DFT results

BiAl2In3Sb4 in R3m by r2SCAN+rVV10 → shear modulus G 25 GPa, tensile modulus 63 GPa
MgCaB4 in P6/mmm by DFT-r2SCAN → shear modulus G 112 GPa, tensile modulus 265 GPa
Zr2GaC in P63/mmc by DFT-r2SCAN → shear modulus G 94 GPa, tensile modulus 230 GPa
Ni2AgTeO6 in P1 by r2SCAN+U → shear modulus G 54 GPa, tensile modulus 146 GPa
Ga2CuLi4 in R-3m by DFT-r2SCAN → shear modulus G 34 GPa, tensile modulus 82 GPa
AuSbTe in P-1 by r2SCAN+rVV10 → shear modulus G 22 GPa, tensile modulus 54 GPa
ordered MgSe0.5S0.5 in R-3m by r2SCAN+rVV10 → shear modulus G 48 GPa, tensile modulus 118 GPa
NbMg3N3F in Pmmm by DFT-r2SCAN → shear modulus G 120 GPa, tensile modulus 293 GPa
Cr12O17S in P2/c by r2SCAN+U → shear modulus G 112 GPa, tensile modulus 285 GPa
Mo4BS8Cl3 in P-6 by r2SCAN+rVV10 → shear modulus G 20 GPa, tensile modulus 50 GPa
Mo2V2O11 in R-3m by r2SCAN+rVV10 → shear modulus G 32 GPa, tensile modulus 82 GPa
RhBiSe in P2_13 by r2SCAN+rVV10 → shear modulus G 64 GPa, tensile modulus 163 GPa
WSi2 in P6_222 by DFT-r2SCAN → shear modulus G 192 GPa, tensile modulus 454 GPa [experiment: WSi2 (I4/mmm): shear modulus 204 GPa, Young's modulus 468 GPa]
W5MoO12 in P212121 by r2SCAN+U → shear modulus G 135 GPa, tensile modulus 340 GPa
PaSr2P3 in C2/m by r2SCAN+rVV10 → shear modulus G 41 GPa, tensile modulus 103 GPa
NaIO3 in Pnma by DFT-r2SCAN → shear modulus G 21 GPa, tensile modulus 52 GPa